Calculated properties

r2SCAN+rVV10 predicts that wurtzite beryllium telluride [P63mc] has a conduction-band density of states effective mass of 1.41 m0, a DOS effective mass md* for holes of 0.96 m0, a minimum interband spacing to the next-higher band over near-edge electron states of 0.72 eV, a smallest principal value of the conduction-band effective mass tensor of 0.27 m0, a maximum directional electron effective mass of 1.21 m0 and a splitting between the spin-up and spin-down conduction band minima of 0.00 eV.

r2SCAN+rVV10 predicts that CdMgTeSe [R3m] has a modulus of rigidity (G) of 15 GPa and a tensile modulus of 40 GPa.

r2SCAN+rVV10 predicts that Pb4Ca3Se7 [R-3m] has a volume of 27.8 Å^3/atom.

DFT (r2SCAN) predicts that La3BiO2 [I4/mmm] has an area fraction of {001} facets in the Wulff shape of 1 %.

DFT (r2SCAN) gives a (011) slab of AlBiO3 [Pmc21] a surface energy γ of 1.08 J m⁻².

DFT (r2SCAN) predicts that SrHfPd2 [P4/mmm] has a ρ of 9.17 g/cm³, a cohesive energy of 4.71 eV per atom and a total DOS at the Fermi energy of 0.543 per eV per atom.

DFT (r2SCAN) predicts that a V(Tl)⁰ center in W2HoTlO8 [C2/c] (under thallium-rich conditions) has a ΔEf of 3.20 eV.

DD-RSH-CAM with spin-orbit coupling predicts that Ag8SrBa3Si4S16 [F222] has a computed bandgap energy of 2.44 eV.

r2SCAN+rVV10 gives Sn3O2F2 [Pbcn] (remark: with spin-orbit coupling) a ΔE vs. competing phases of 41 meV per atom.

DFT (r2SCAN) predicts that CuIr [P-3m1] (NM calculation) has a heat of formation of 0.04 eV per atom.

r2SCAN+U predicts that WAlO5 [C2/c] has a volume of 13.6 Å^3/atom.

DFT (r2SCAN) gives a (103) slab of Pt2Pd2Ni [P4/mmm] a surface energy γ of 1.85 J m⁻².